Calculated properties

At the harmonic transition-state theory on optB88-vdW//rev-vdW-DF2 level, the surface step SiIN(C(CH$_{3}$)(NCH(CH$_{3}$)$_{2}$))(CH(CH$_{3}$)$_{2}$)* → SiI* + iPr-amd* on Ni/Si-terminated NiSi (010) (cell setting b < a < c) (iPr-amd: N,N'-diisopropylacetamidinate) (remark: the same calculation in rev-vdW-DF2 missed its lab check on barriers; the surface itself rearranges; only an estimate, as no saddle converged) shows a log10 of the forward rate constant in s⁻¹ (200 °C) of 10.6, a log10 of the forward rate constant in s⁻¹ (300 °C) of 11.1, a log10 of the forward rate constant in s⁻¹ (400 °C) of 11.4 and a log10 of the backward rate constant in s⁻¹ (300 °C, per site at unit coverages) of 4.5.
According to r²SCAN+rVV10//rev-vdW-DF2, the reaction Ru(dmpd)2* → Ru(dmpd)* + dmpd* on Ru(10-15) precovered with 5.9 O per nm² (1.69 nm² cell, dmpd: 2,4-dimethylpentadienyl) (remark: the same calculation in rev-vdW-DF2 missed its lab check on clean surfaces' barriers; the layer rearranges into a higher form than its reference, and a lower one may exist; the search may have missed a lower arrangement of the layer; only an estimate, as no saddle converged; DFT didn't follow the whole path) has an activation barrier from the adsorbed reactant of 0.68 eV and an energy of the transition state relative to the gas-phase reactant of -2.71 eV.